Simulation summary

At the r2SCAN level, CdSiAsP in I212121 shows a density of 4.54 g/cm³, an energy above competing phases of 6 meV/atom and a cohesive energy of 3.24 eV/atom.
At the HSE06 level, Pr2O2Te in I4/mmm shows a density of 6.73 g/cm³ and an energy above competing phases of -171 meV/atom.